Calculated properties

amorphous multicomponent oxide with In, Ga and Zn cations in a mole ratio of 4:1:1, In atom (bonded to 4 O; 3.60 Å from the defect) at an O vacancy (charge 0; the missing O was bonded to 1 In and 2 Ga; nearest metals Ga at 1.4 Å, In at 1.9 Å, Ga at 2.0 Å, In at 3.5 Å and In at 3.6 Å)
functional: HSE06 on r2SCAN geometries
remark: such values missed their lab check, which had only other elements; a learned potential made the glass
C_Q(¹¹⁵In): -170 MHz

In₂O₃ with an amorphous structure, In atom (bonded to 5 O at 2.08 to 2.31 Å), defect-free quenched configuration #3
functional: r2SCAN with semicore states
remark: such values missed their lab check, which had only other elements; a learned potential made the glass
C_Q(¹¹⁵In): -243 MHz

amorphous InGaZnO4 (cooled at 270 K/ps), In atom (with a share of the trapped electrons; neighbours O at 2.07, 2.07 and 2.14 Å; nearest metal In at 2.66 Å; 2.84 Å from the defect) at an O vacancy holding one H (charge -1; as H on metal; the missing O was bonded to 1 In, 1 Ga and 1 Zn; nearest metals Zn at 1.5 Å, Ga at 2.0 Å, In at 2.8 Å, In at 3.2 Å and Ga at 3.3 Å)
functional: LAK on r2SCAN geometries
remark: such values missed their lab check, which had only other elements; a learned potential made the glass; it may ionize in a larger cell; metals trap two of the electrons, and in HSE06 such forms are almost never as stable as charge +1
C_Q(¹¹⁵In): 271 MHz
EFG tensor asymmetry: 0.44

non-crystalline In-Zn oxide of metal composition In:Zn = 1:1, In atom (bonded to 7 O; to 6 O without the defect; 2.81 Å from the defect) at interstitial H (charge -1; as a hydroxyl; nearest metals Zn at 2.4 Å, Zn at 2.5 Å, In at 2.5 Å, In at 2.6 Å and In at 2.7 Å)
functional: r²SCAN
remark: such values missed their lab check, which had only other elements; a learned potential made the glass; it may ionize in a larger cell; metals trap two of the electrons, and in HSE06 such forms are almost never as stable as charge +1; includes a lasting rearrangement of the glass
C_Q(¹¹⁵In): -126 MHz
EFG tensor asymmetry: 0.89